triclinic Li5Cr2N5 (space group P-1) by DFT (r2SCAN) → plasma frequency 0.51 eV, r.m.s. Fermi speed 1.15 ×10⁵ m/s, resistivity–mean free path product (ρλ) 251 ×10⁻¹⁶ Ω m², ħω_p,min 0.27 eV, plasma frequency along the direction where it is highest 0.74 eV, resistivity × MFP along the best axis 131 ×10⁻¹⁶ Ω m²
monoclinic Na2Zn2(C2O4)3·2H2O (space group P21/c) by r²SCAN+rVV10 → 11 component of the elastic stiffness tensor in Voigt notation 106 GPa, 12 component of the elastic stiffness tensor in Voigt notation 38.7 GPa, 13 component of the elastic stiffness tensor in Voigt notation 20.0 GPa, 22 component of the elastic stiffness tensor in Voigt notation 70.8 GPa, 23 component of the elastic stiffness tensor in Voigt notation 24.8 GPa, 33 component of the elastic stiffness tensor in Voigt notation 31.7 GPa